Formula	System	Method	Remark	Result
carbon substituting for oxygen together with added fluorine near the amorphous Al2O3/amorphous InGaZnO4 interface	1.2 Å deep in a-InGaZnO4, measured from interface 1	r2SCAN meta-GGA	one site in one model; a nearby site is lower; a lower state of another sort isn't counted; includes a wider rearrangement of the stack; an unsure charge correction; its depth differs with its charge; not checked against measurements	E_bind of F (isolated-atom reference, positive = stable against loss of the atom), same charge +5 with and without the atom 6.68 eV
aluminum substituting for gallium together with added fluorine near the amorphous HfO2/amorphous InGaZnO4 interface	2.9 Å deep in a-InGaZnO4, measured from interface 1	HSE06 hybrid DFT	one site in one model; not checked against measurements	E_bind of F (isolated-atom reference, positive = stable against loss of the atom), same charge +1 with and without the atom 2.80 eV; E_bind of F (isolated-atom reference, positive = stable against loss of the atom), same charge 0 with and without the atom 2.03 eV; binding energy of F relative to a free F atom (positive if bound), Fermi level at the VBM of amorphous InGaZnO4 1.63 eV; fluorine binding energy (positive when bound, relative to the free atom) for a midgap Fermi level in amorphous InGaZnO4 2.47 eV
V_N–F complex near the Si(001)/Si3N4 interface	0.3 Å deep in a-Si3N4, measured from interface 1	r2SCAN meta-GGA	one site in one model; the defect moves or rebonds away from this site; includes a wider rearrangement of the stack; its depth differs with its charge; not checked against measurements	dissociation energy to release a free F atom with the Fermi level at midgap of Si (positive if bound) 6.86 eV; energy required to remove F as a free atom with E_F at the bottom of the Si conduction band 6.48 eV
Ge-Ge + F complex at a regular bond near the nitrided GeO2/Ge(001) interface	1.1 angstroms inside the germanium from interface 2	HSE06 hybrid DFT	one site in one model; not checked against measurements	E_bind of F (isolated-atom reference, positive = stable against loss of the atom), same charge 0 with and without the atom 2.63 eV; E_bind (isolated F atom reference, E_F = E_VBM(Ge), > 0 if bound) 3.41 eV; dissociation energy to release a free F atom with the Fermi level at midgap of Ge (positive if bound) 3.07 eV
a Ge dangling bond (backed by three Ge) with added F near the interface of SiO2 on Ge(001)	1.0 Å into the Ge from interface 2	HISS	one site in one model; the site was built around H, so may be tight; a lower structure may be missing; not checked against measurements	E_bind of F (isolated-atom reference, positive = stable against loss of the atom), same charge 0 with and without the atom 4.48 eV; E_bind (isolated F atom reference, E_F = E_VBM(Ge), > 0 if bound) 4.48 eV; dissociation energy to release a free F atom with the Fermi level at midgap of Ge (positive if bound) 4.21 eV; energy required to remove F as a free atom with E_F at the bottom of the Ge conduction band 3.74 eV
an O vacancy with added F near the interface of monoclinic HfO2(001) on amorphous SiO2	0.5 Å into the monoclinic HfO2 from interface 2	r2SCAN meta-GGA	one site in one model; not checked against measurements	E_bind of F (isolated-atom reference, positive = stable against loss of the atom), same charge 0 with and without the atom 6.00 eV
nitrogen substituting for oxygen together with added fluorine near the amorphous HfO2/amorphous In2O3 interface	0.6 Å deep in a-In2O3, measured from interface 1	HISS	one site in one model; includes a wider rearrangement of the stack; not checked against measurements	E_bind of F (isolated-atom reference, positive = stable against loss of the atom), same charge +2 with and without the atom 3.55 eV
V_N–F pair near the Al2O3/Al0.25Ga0.75N(0001) heterointerface	Al2O3/Al0.25Ga0.75N interface 1, gallium-polar (0001) orientation of the Al0.25Ga0.75N, 1.5 Å into the Al0.25Ga0.75N	r2SCAN meta-GGA	one site in one model; the defect moves or rebonds away from this site; a lower state of another sort isn't counted; not checked against measurements	E_bind(F) (relative to the isolated atom, ε_F at the VBM of Al0.25Ga0.75N, positive if exothermic) 3.75 eV